First-principles data

BaCaTa2O6 (P4/mmm), neutral Ca vacancy, 40-atom cell by DFT (PBEsol) -> density of states within about 0.4 eV of the Fermi level 0.218 states/eV per atom
Ag₂MnSnS₄ (I4̄2m) by r2SCAN meta-GGA -> computed widest gap near the Fermi level 0.530 eV, computed gap between filled and empty levels 0.530 eV [measured: Ag2MnSnS4 (monoclinic): band gap 2.0 eV]
ZrTe₂ (R3̄m), atomically thin sheet, 1 layer by rVV10 -> density of states within about 0.2 eV of the Fermi level 0.324 states/eV per atom
ZrMo3S7Te (P3m1), neutral Mo vacancy (site 3 of 3), 36-atom cell, from the pure elements by PET-OMat-S (machine-learned potential) (remark: doubtful: it includes the strain energy of another functional's geometry) -> formation energy 5.73 eV